Simulation summary

Within DFT (PBEsol), Mg2S3Sn [P3m1, No. 156] is found to have an effective mass of electrons of 0.66 m₀. Be3Cd2Te5 [I-4m2, No. 119] was studied in r2SCAN meta-GGA (remark: doubtful), where its effective mass of electrons equals 0.64 m₀. Experimentally, CdTe (phase not stated) has an electron mass of 0.096 m_e (conduction band minimum at k=0). Within r2SCAN meta-GGA, hexagonal CdTe is found to have an effective mass of electrons of 0.09 m₀. AuBa2O6Sc [Fm-3m, No. 225] was studied in MS-PBEl (remark: doubtful), where its effective mass of electrons equals 0.54 m₀. Within DFT (PBEsol), Cd4MgS3Te2 [R3m, No. 160] (in the MgZn4S3Te2 lattice) (remark: doubtful: the gap is so narrow that the bands may be inverted) is found to have an effective mass of electrons of 0.13 m₀. quartz-type GeO2 (+1.5% [1-100] uniaxial strain, lateral dimensions fixed) was studied in r2SCAN meta-GGA, where its effective mass of electrons equals 0.41 m₀. Within PBEsol+SOC, Hf2Se6Te [P-31m, No. 162] is found to have an effective mass of electrons of 5.31 m₀. Within rSCAN, O2TeY2 [I4/mmm, No. 139] (+1% biaxial strain parallel to (110)) (remark: doubtful) is found to have an effective mass of electrons of 1.67 m₀. Within DFT (PBEsol), AsB3P2 [Pmm2, No. 25] is found to have an effective mass of electrons of 0.30 m₀. Within DFT-LDA, C7H7ClO4 [P-1] (at 0.5 GPa) (remark: doubtful) is found to have an effective mass of electrons of 6.78 m₀. As2Br2OSe [Pm, No. 6] was studied in DFT (PBEsol), where its effective mass of electrons equals 0.47 m₀. Within GLLB-SC, AsB2P [R3m, No. 160] (+1.2% biaxial strain parallel to (10-10)) is found to have an effective mass of electrons of 0.30 m₀. Within DFT (PBEsol), BaNb2O6 [Pmma] (+1.2% biaxial strain in the (001) plane) is found to have an effective mass of electrons of 0.62 m₀. Within vdW-DF-C09, Mg3HgZnTe5 [R3m] is found to have an effective mass of electrons of 0.10 m₀. Within LDA (VWN), LiBC [P63/mmc] is found to have an effective mass of electrons of 0.18 m₀. Within r2SCAN meta-GGA, CaAgTeF [P4/nmm] (-1% uniaxial strain along [001]) is found to have an effective mass of electrons of 0.26 m₀. Within rev-vdW-DF2, Se2Te4W3 [P3m1, No. 156] is found to have an effective mass of electrons of 0.45 m₀. Within SCAN, TaNbN2 [Imm2] (-3% biaxial strain in the (001) plane, other dimensions held) is found to have an effective mass of electrons of 0.40 m₀. Within r2SCAN meta-GGA, Ag3HfNaTe4 [P-43m, No. 215] (+1.6% strain applied along the [001] axis) is found to have an effective mass of electrons of 1.48 m₀. CaO2 [C2/c, No. 15] was studied in mBJ (remark: doubtful), where its effective mass of electrons equals 0.99 m₀. Within HSE06+D3(BJ), C7H3ClN2O2 [P-1] (at 3 GPa) (remark: doubtful) is found to have an effective mass of electrons of 5.63 m₀. SSe2 [C2, No. 5] was studied in r2SCAN+D3(BJ) (remark: doubtful), where its effective mass of electrons equals 0.33 m₀. C6H8N10O10 [P-1, No. 2] (-0.5% biaxial strain parallel to (001)) was studied in r2SCAN+D3(BJ), where its effective mass of electrons equals 4.40 m₀. Within DFT (PBEsol), H4MgRb2 [I4/mmm, No. 139] is found to have an effective mass of electrons of 0.42 m₀. Within r2SCAN meta-GGA, Cu2HPSe4 [P1] (on the lattice of Cu2HPS4) is found to have an effective mass of electrons of 0.68 m₀. Within WC, BaIn4O8Sr [P-31m, No. 162] is found to have an effective mass of electrons of 0.26 m₀. AgInTe2 [P2_1, No. 4] was studied in HLE17, where its effective mass of electrons equals 0.08 m₀. In2Si2O7 [Fd-3m] (+1% biaxial strain in the (001) plane) was studied in GAM, where its effective mass of electrons equals 0.27 m₀. Within HSE06 hybrid DFT, BeCdHgTe3 [P3m1, No. 156] is found to have an effective mass of electrons of 0.10 m₀. Pb3Se2SnTe2 [P4mm, No. 99] was studied in SCAN, where its effective mass of electrons equals 0.32 m₀. Within AM05, Cu3InPbS4 [Ama2, No. 40] is found to have an effective mass of electrons of 0.43 m₀. GaMgSSb [R3m, No. 160] was studied in DFT-LDA (remark: doubtful), where its effective mass of electrons equals 0.27 m₀.